DFT results

Within r2SCAN+rVV10, amorphous zirconium silicon aluminum oxynitride (Zr0.7Si0.2Al0.1O1.209N0.494) (remark: a learned potential made the glass) is found to have a density ρ of 4.836 g/cm3, an E-modulus of 140 GPa, a mean cation coordination number of 5.56, a bond length averaged over all bonds of 2.061 Å and a formation energy of -2.86 eV atom⁻¹.
Within r2SCAN+rVV10, amorphous Sb25Se38Te37 (remark: a learned potential made the glass) is found to have a density ρ of 5.433 g/cm3, an E-modulus of 18.0 GPa, a bond length averaged over all bonds of 2.711 Å and a formation energy of -0.0512 eV atom⁻¹.
Within r2SCAN+rVV10, a-Sn0.38In0.29Si0.27Ga0.06Ox (remark: a learned potential made the glass) is found to have a density ρ of 5.411 g/cm3, an E-modulus of 99.6 GPa, a mean cation coordination number of 5.23, a bond length averaged over all bonds of 1.998 Å and a formation energy of -2.08 eV atom⁻¹.
a-Ge0.52Zn0.3Hf0.18Ox was studied in r2SCAN+rVV10 (remark: a learned potential made the glass), where its density ρ equals 5.677 g/cm3, its E-modulus equals 91.5 GPa, its mean cation coordination number equals 4.75, its bond length averaged over all bonds equals 1.918 Å and its formation energy equals -2.10 eV atom⁻¹.